## amorphous SiO2 with 1.4 free OH per nm², etch step (*O)3SiF + HF(g) → (*O)2SiF2 + *OH (HF breaking the Si-O back bond, with a neighbouring group of the surface as the proton's relay), at the Si that starts bonded to F at 1.58, O at 1.63, O at 1.63 and O at 1.65 Å, whose 1.63 Å bond breaks, 1.45 nm² cell
HSE06-D3(BJ)//r2SCAN+rVV10 results
remark: not checked against measurements; one patch of a glass that a learned potential made; one site of one small amorphous model; the surface is metastable, as it has a lower form
adsorption energy ΔE_ads of the unreacted species (more negative = more strongly bound): -0.57 eV
E(product) − E(separated reactants) at the best site found: -2.04 eV

## a-InGaZnO₄ obtained at a quenching rate of 270 K ps⁻¹, Zn atom (bonded to 4 O; 2.98 Å from the defect) at an O vacancy with one H 2.7 Å away (charge -1; as H on metal; the missing O was bonded to 1 In, 1 Ga and 1 Zn; the metals nearest to the vacant site are In at 1.3 Å, Ga at 1.6 Å, Zn at 2.7 Å, In at 3.1 Å and Ga at 3.4 Å)
DFT-r2SCAN results
remark: not checked against measurements; a learned potential made the glass; metals trap two of the electrons, and in HSE06 such forms are almost never as stable as charge +1; without the cell's charged background, about 0.2 eV higher per unit of positive charge; with the core hole its sign may differ
Zn 1s binding energy shift in the initial-state approximation, relative to the Zn mean in the pristine film: -0.14 eV
initial-state Zn 1s core-level binding energy shift relative to the same atom in the defect-free structure: -0.15 eV